First-principles data

the Al(110)/InSe monolayer contact was studied in r²SCAN+rVV10 with HSE06 band edges (remark: this method failed a lab check: a barrier's change between two contacts, against spectra), where its Schottky barrier Φn equals 0.141 eV and its Schottky barrier Φp equals 2.271 eV.